First-principles data

MgCd2HgS4 (P3m1), neutral S_{Hg} center, 32-atom supercell, referenced to the pure elements by r2SCAN meta-GGA (remark: doubtful) -> energy of formation 1.61 eV
Ta9V3Nb2 (P1) by PET-OMat-S (machine-learned potential) -> isotropic aggregate VS 1.440 km s⁻¹, ΘD (elastic) 188.2 K
Mg7In2Ga2 (C2/m) by HSE06 hybrid DFT -> N(E) within ~0.4 eV of EF 0.309 states/eV per atom
Y5Ru4Ni (P4/mmm), (101) surface plane, 9.9-Å-thick slab by MACE-MPA-0 (machine-learned potential) -> specific surface energy 1.60 J/m^2